DFT results

[HSE06] Lu3InO6 (P21/c): calculated band gap = 5.17 eV
[r²SCAN+rVV10] La2Cu2O5 (C2/c): density = 7.11 g/cm³, cohesive energy = 5.85 eV/atom
[HSE06] Na3AgO (Pm-3m): calculated least direct gap = 1.17 eV
[PBE] lithium cadmium borate (P-6): formation energy = -1.96 eV per atom
[HSE06] dilithium tungstate (I4/mmm): calculated least direct gap = 2.24 eV, density = 5.90 g/cm³
[r²SCAN+rVV10] BaRuSi (P4/nmm): volume = 28.9 Å³ per atom
[PBE] VNiP (Pnma): net magnetic moment = 0.00 μB per atom
[r²SCAN] CaCuN (P42/mmc): density = 4.30 g/cm³, energy above competing phases = -65 meV/atom, cohesive energy = 4.25 eV/atom